Computed values

When Fe2Si4Y3 (C2/m) is calculated with DFT (r2SCAN), the N(EF) is 0.38 per eV per atom. We ran DFT (r2SCAN) on Ga8LaMn4 (I4/mmm) and found that its N(EF) is 0.44 per eV per atom. We ran DFT (r2SCAN) on AlCTi2 MAX phase and found that its N(EF) is 0.31 per eV per atom. When FeNi3Se8 (C2/m) is calculated with r2SCAN+rVV10, the N(EF) is 0.43 per eV per atom. When Sr6Ag5Sn (Cmmm) is calculated with DFT (r2SCAN), the N(EF) is 0.60 per eV per atom. When Mn2N (dimanganese nitride) (C2/m) is calculated with DFT (r2SCAN), the N(EF) is 0.30 per eV per atom. When NiPd2Sc4Zn (R-3m) is calculated with DFT (r2SCAN), the N(EF) is 0.73 per eV per atom. When PaRb3S6Sc2 (C2/m) is calculated with r2SCAN+rVV10, the N(EF) is 0.45 per eV per atom. When Co5Pd (C2/m) is calculated with DFT (r2SCAN), the N(EF) is 0.78 per eV per atom. When Hf2RhTi (P4/mmm) is calculated with DFT (r2SCAN), the N(EF) is 0.47 per eV per atom. We ran DFT (r2SCAN) on Mo3NSn (Pm-3m) and found that its N(EF) is 0.53 per eV per atom. When Ru3Ir7 (C2/m) is calculated with DFT (r2SCAN), the N(EF) is 0.83 per eV per atom. When Ag2InSe4Tl (I-4) is calculated with r2SCAN+rVV10, the N(EF) is 0.003 per eV per atom. We ran DFT (r2SCAN) on Ag7Al5Sr (Imm2) and found that its N(EF) is 0.28 per eV per atom. When LaSe5Sr4 (I4/mmm) is calculated with r2SCAN+rVV10, the N(EF) is 0.18 per eV per atom. When Rh2Ir3Cu (C2/c) is calculated with DFT (r2SCAN), the N(EF) is 1.16 per eV per atom. We ran DFT (r2SCAN) on PdPt2Si2Sr (P-3m1) and found that its N(EF) is 0.39 per eV per atom. When CaP2Pd3 (C2/m) is calculated with DFT (r2SCAN), the N(EF) is 0.38 per eV per atom. We ran DFT (r2SCAN) on Co5Pt2 (C2/m) and found that its N(EF) is 0.79 per eV per atom. We ran DFT (r2SCAN) on Al8Mo3 (C2/m) and found that its N(EF) is 0.037 per eV per atom. We ran DFT (r2SCAN) on AuCu2Zn2 (P4/mbm) and found that its N(EF) is 0.25 per eV per atom. We ran DFT (r2SCAN) on NpFeC2 (Amm2) and found that its N(EF) is 0.61 per eV per atom. We ran r2SCAN+rVV10 on AsLa8P3S4 (R-3m) and found that its N(EF) is 0.38 per eV per atom. When C3Sc2Y2 (C2/m) is calculated with DFT (r2SCAN), the N(EF) is 0.11 per eV per atom.